First-principles data

[PBEsol on r2SCAN+rVV10 geometries] 6-cation-layer rutile (P42/mnm) TiO2(101) slab in vacuum, 2×1 surface unit cell, area 50 Å², NH3 adsorbed on both sides, 2 on each (remark: not checked against measurements; these methods wrongly put other TiO2 phases below rutile): energy with respect to bulk rutile (P42/mnm) and gas-phase NH3 at 0 K = 79.7 meV per cation